gas-phase dissociative electron attachment e⁻ + HfCl2(OiPr) → HfCl2 + OiPr⁻ by r²SCAN-D4//ωB97X-D3(BJ) (remark: not checked against measurements) -> 0 K thermochemical threshold energy 3.74 eV
gas-phase electron-impact dissociative ionization e + SiH$_3$F → SiH$_3$⁺ + F + 2e by B2GP-PLYP-D3(BJ)//ωB97X-D3(BJ) (remark: not checked against measurements) -> 0 K thermochemical threshold energy 14.41 eV
gas-phase dissociative electron attachment e⁻ + Co(EtCp)H → Co(EtCp)⁻ + H by r²SCAN-D4//ωB97X-D3(BJ) (remark: not checked against measurements) -> 0 K thermochemical threshold energy 2.07 eV
gas-phase dissociative ionization e⁻ + AlH(OEt) → Al(OEt)⁺ + H + 2 e⁻ by PBE0-D3(BJ)//ωB97X-D3(BJ) (remark: not checked against measurements) -> 0 K thermochemical threshold energy 10.04 eV
the gas-phase dissociative electron attachment e⁻ + SiCl4(NHMe2) → SiCl4⁻ + HNMe2 by B2GP-PLYP-D3(BJ)//ωB97X-D3(BJ) (remark: not checked against measurements) -> 0 K thermochemical threshold energy -0.46 eV
the gas-phase dissociative ionization e⁻ + SrH → Sr⁺ + H + 2 e⁻ by PBE0-D3(BJ)//ωB97X-D3(BJ) (remark: not checked against measurements) -> 0 K thermochemical threshold energy 7.38 eV
gas-phase electron-impact dissociative ionization e + SiHClBr → SiHCl⁺ + Br + 2e by B2GP-PLYP-D3(BJ)//ωB97X-D3(BJ) (remark: not checked against measurements) -> 0 K thermochemical threshold energy 11.70 eV
the gas-phase dissociative electron attachment e⁻ + ZnEtCl → ZnEt + Cl⁻ by B2GP-PLYP-D3(BJ)//ωB97X-D3(BJ) (remark: not checked against measurements) -> 0 K thermochemical threshold energy 1.06 eV
loss of Br⁻ from ReBr$_3$ on gas-phase electron attachment to leave neutral ReBr$_2$ by ωB97M-V//ωB97X-D3(BJ) (remark: not checked against measurements) -> 0 K thermochemical threshold energy -0.57 eV
gas-phase ion-pair formation e⁻ + AlMe3(thf) → AlMe2(thf)⁺ + CH3⁻ + e⁻, thf: tetrahydrofuran by B2GP-PLYP-D3(BJ)//ωB97X-D3(BJ) (remark: not checked against measurements) -> 0 K thermochemical threshold energy 8.07 eV
gas-phase reaction e + W(NH$_3$) → NH$_3$⁺ + W + 2e by r²SCAN-D4//ωB97X-D3(BJ) (remark: not checked against measurements; a ground state's spin is unsure) -> 0 K thermochemical threshold energy 10.55 eV
gas-phase ion-pair dissociation e⁻ + IrH(PF$_3$)$_3$ → Ir(PF$_3$)$_3$⁺ + H⁻ + e⁻ by r²SCAN-D4//ωB97X-D3(BJ) (remark: not checked against measurements) -> 0 K thermochemical threshold energy 10.23 eV
gas-phase ion-pair formation e⁻ + InHEt → InH⁻ + C2H5⁺ + e⁻ by CCSD(T)//ωB97X-D3(BJ) (remark: not checked against measurements) -> 0 K thermochemical threshold energy 8.67 eV
the gas-phase dissociative electron attachment e⁻ + HfCp → Hf + Cp⁻ by PBE0-D3(BJ)//ωB97X-D3(BJ) (remark: not checked against measurements; an atom's spin-orbit lowering may be too small) -> 0 K thermochemical threshold energy 2.54 eV
gas-phase ion-pair dissociation e⁻ + TaCl$_2$Br$_2$ → TaCl$_2$Br⁺ + Br⁻ + e⁻ by CCSD(T)//ωB97X-D3(BJ) (remark: not checked against measurements) -> 0 K thermochemical threshold energy 7.86 eV
gas-phase dissociative ionization e⁻ + HfPhCl3 → HfCl3 + Ph⁺ + 2 e⁻ by r²SCAN-D4//ωB97X-D3(BJ) (remark: not checked against measurements) -> 0 K thermochemical threshold energy 11.87 eV